First-principles data

With r2SCAN+U, we obtain for CaCrF4 [P4/mcc] a density ρ of 3.33 g/cc and an energy above the lowest-energy combination of other phases of 142 meV/atom.
With r²SCAN, we obtain for Cu3SnS5 [R3m] a density ρ of 4.61 g/cc, an energy above the lowest-energy combination of other phases of 31 meV/atom, a cohesive energy of the solid of 3.66 eV per atom and a D(E$_{F}$) of 0.32 per eV per atom.
With r²SCAN, we obtain for ScFe$_{6}$Al$_{6}$ [#71] a density ρ of 5.04 g/cc, an energy above the lowest-energy combination of other phases of -15 meV/atom, a cohesive energy of the solid of 4.46 eV per atom and a D(E$_{F}$) of 0.43 per eV per atom.
With r2SCAN+rVV10, we obtain for CaAl$_{2}$Se$_{4}$ [#66] a density ρ of 3.90 g/cc, an energy above the lowest-energy combination of other phases of 6 meV/atom and a cohesive energy of the solid of 4.32 eV per atom.